Simulation summary

formula  case  theory  remark  bond dissociation energy at 0 K [eV]
reaction SOF(g) → SO(g) + F(g)  -  PBE0-D3(BJ)//ωB97X-D3(BJ)  not checked against measurements  3.62
reaction LuI3(g) → LuI2(g) + I(g)  -  r²SCAN-D4//ωB97X-D3(BJ)  not checked against measurements  3.84
gas-phase dissociation ZrCpBr → ZrBr + Cp  -  r²SCAN-D4//ωB97X-D3(BJ)  not checked against measurements; a ground state's spin is unsure  4.76
gas-phase dissociation BMe3(AsH3) → BMe3 + AsH3  -  B2GP-PLYP-D3(BJ)//ωB97X-D3(BJ)  not checked against measurements  0.06
gas-phase dissociation SiH2(thf) → SiH(thf) + H  thf: tetrahydrofuran  CCSD(T)//ωB97X-D3(BJ)  not checked against measurements  3.31
gas-phase dissociation Nb(NtBu)Cl → NbCl + NtBu  -  ωB97M-V//ωB97X-D3(BJ)  not checked against measurements  5.31
reaction AlCl2(NiPr2)(g) → AlCl2(g) + NiPr2(g)  -  PBE0-D3(BJ)//ωB97X-D3(BJ)  not checked against measurements  3.73
reaction AsH2(OH)(g) → AsH(OH)(g) + H(g)  -  B2GP-PLYP-D3(BJ)//ωB97X-D3(BJ)  not checked against measurements  2.84
gas-phase dissociation tmeda → CH2NMe2 + CH2NMe2  parent molecule: tetramethylethylenediamine  PBE0-D3(BJ)//ωB97X-D3(BJ)  not checked against measurements  2.82
gas-phase dissociation HfF(NMe2) → Hf(NMe2) + F  -  PBE0-D3(BJ)//ωB97X-D3(BJ)  not checked against measurements  6.69
gas-phase dissociation AlH3(NEtMe2) → AlH2(NEtMe2) + H  -  CCSD(T)//ωB97X-D3(BJ)  not checked against measurements  3.75
reaction IrCl3Br(g) → IrCl2Br(g) + Cl(g)  -  ωB97M-V//ωB97X-D3(BJ)  not checked against measurements; a ground state's spin is unsure  2.06